According to r²SCAN+SOC, a Zr₃Pt₃ZnAl₂(0 1 0) slab in Amm2, #38 (film 6.1 angstroms in thickness) (remark: doubtful: it includes the strain energy of another functional's geometry) has a surface energy of 2.2 J m⁻².
At the HISS level, a Mg₂CdHgTe₄(112̄0) slab in P3m1, #156 (film 11.4 angstroms in thickness) (remark: doubtful: it includes the strain energy of another functional's geometry) shows a surface energy of 0.3 J m⁻².
At the PBEsol+D3(BJ) level, an Al₂BP₂As(112̄0) slab in P3m1, #156 (film 9.2 angstroms in thickness) shows an electron affinity of 4.5 eV.
According to HSE03, a slab cut parallel to the (112̄0) plane of PdNi (roughly 8 Å in thickness, outermost Pd sites occupied by Pt) has an electron work function of 4.7 eV.
At the DFT-r2SCAN level, Co₃Ni₂Si₁₀ in I4/mmm, #139 shows an average DOS within approximately ±0.4 eV of the Fermi level of 0.197 states/eV per atom.
At the rVV10 level, Zr(Se)⁰ (site 2 of 4) in Zr₂TiS₂Se₄ in P3m1, #156 (periodic cell with 36 atoms) (remark: doubtful: a label or description may not fit the structure that was computed) shows an average DOS within approximately ±0.4 eV of the Fermi level of 0.544 states/eV per atom.
At the r²SCAN+SOC level, Ba₂ZnAl in R3m, #160 shows an E_f of -0.2 eV/atom.
At the DFT-PBEsol level, Hg(Ti)⁰ in Ti₂HgBr₄ in C2/m, #12 (28-site supercell, all Δμ = 0 relative to the elemental phases) (remark: doubtful) shows an E_form of 3.1 eV.